{"formula": "Ag2ZnZr2F14", "sg": "C2/m", "xc": "r²SCAN and HSE06", "highest infrared-active longitudinal optical mode frequency [cm^-1]": 666}
{"formula": "Be2SnSiP4", "sg": "I-4", "xc": "r²SCAN", "highest infrared-active longitudinal optical mode frequency [cm^-1]": 614}
{"formula": "KBS2O8", "sg": "P4/ncc", "xc": "r²SCAN", "highest infrared-active longitudinal optical mode frequency [cm^-1]": 1421}
{"formula": "Ga2CrSbO8", "sg": "Cmmm", "xc": "r²SCAN+U and HSE06", "highest infrared-active longitudinal optical mode frequency [cm^-1]": 802}
{"formula": "CuAl2O4 (copper aluminate)", "sg": "I41/amd", "xc": "r²SCAN and HSE06", "highest infrared-active longitudinal optical mode frequency [cm^-1]": 859}
{"formula": "Ba2HfTiO6", "sg": "P4mm", "xc": "r²SCAN", "highest infrared-active longitudinal optical mode frequency [cm^-1]": 761}
{"formula": "BaCo2F6", "sg": "P-31m", "xc": "r²SCAN+U and HSE06", "highest infrared-active longitudinal optical mode frequency [cm^-1]": 467}
{"formula": "CuVO3F", "sg": "P-1", "xc": "r²SCAN and HSE06", "highest infrared-active longitudinal optical mode frequency [cm^-1]": 1047}
{"formula": "Ba2TeSe5", "sg": "Cm", "xc": "r²SCAN and r²SCAN+rVV10", "highest infrared-active longitudinal optical mode frequency [cm^-1]": 226}
{"formula": "LaTiF7", "sg": "P21/c", "xc": "r²SCAN", "highest infrared-active longitudinal optical mode frequency [cm^-1]": 699}
{"formula": "Mg3IrO6", "sg": "R-3", "xc": "r²SCAN and HSE06", "highest infrared-active longitudinal optical mode frequency [cm^-1]": 786}
{"formula": "C2H2O4Pb", "sg": "P212121", "xc": "r²SCAN and r²SCAN+rVV10", "highest infrared-active longitudinal optical mode frequency [cm^-1]": 3033}
{"formula": "CaFeGe2O6", "sg": "C2/c", "xc": "r²SCAN+U and HSE06", "highest infrared-active longitudinal optical mode frequency [cm^-1]": 874}
{"formula": "CuScSeS", "sg": "C2/m", "xc": "r²SCAN", "highest infrared-active longitudinal optical mode frequency [cm^-1]": 342}
{"formula": "ScGeNbO6", "sg": "P42nm", "xc": "r²SCAN", "highest infrared-active longitudinal optical mode frequency [cm^-1]": 804}
{"formula": "Cu2BeGeTe4", "sg": "I-4", "xc": "r²SCAN and r²SCAN+rVV10", "highest infrared-active longitudinal optical mode frequency [cm^-1]": 451}